Computed values

Q: What does the study of a defect (r2SCAN+rVV10, against HSE06's band edges) give for an As_S center in sulfuryl fluoride (P41212)?
A: The defect formation energy (DFE) with EF at the center of the band gap, under defect-favoring growth conditions is 2.48 eV.